DFT (r2SCAN) gives titanium phosphide (I41md, #109) a total magnetic moment per atom of 0.38 μ_B/atom.
MACE-MPA-0 (machine-learned potential) gives CoNi5Ge3 (Amm2, #38) a formation enthalpy of -0.27 eV atom⁻¹.
SCAN+rVV10 predicts that carbon dioxide (P42/mnm, #136) (under an applied pressure of 1.5 GPa) has an effective mass of electrons of 0.78 mₑ.
hybrid DFT (HSE06) predicts that Pd2Au3AgIn3 (P-62m) (at 5 GPa) has a calculated band gap of 0.00 eV.
hybrid DFT (HSE06) gives K2CaPbCl6 (Fm-3m, #225) an effective mass of electrons of 0.71 mₑ.
PET-MAD-S 1.6 (machine-learned potential) gives La3Sb2Te (P63/mmc) a lowest zone-centre optic mode frequency (negative when imaginary) of 30.00 cm⁻¹.
HSE06+D3 gives InGa7Se5S3 (P3m1, #156) a calculated band gap of 1.95 eV.
DFT (PBEsol) predicts that ScTi3P2 (I4mm) has an incompressibility of 140 GPa.
RPA@PBEsol predicts that V2Ir (I4/mmm, #139) (remark: doubtful: it includes the strain energy of another functional's geometry) has a formation enthalpy of -0.40 eV atom⁻¹.
r2SCAN+rVV10 gives Nb2MoSe4Te2 (P3m1, #156) (-1.5% uniaxial strain parallel to [1-100]) a strain averaged over the two transverse directions of 0.332 %.
r2SCAN+D3(BJ) gives TiW3S7Se (P3m1, #156) a formation enthalpy of -1.03 eV atom⁻¹.
DFT (r2SCAN) predicts that Ga2Si2O7 (C2/m) (-3.6% uniaxial strain along [001], other dimensions held) has a mean nearest-neighbour distance of 1.662 Å, a shortest bond length from Si to its first coordination sphere of 1.578 Å and a longest Si–X distance (X = first-shell neighbor) of 1.621 Å.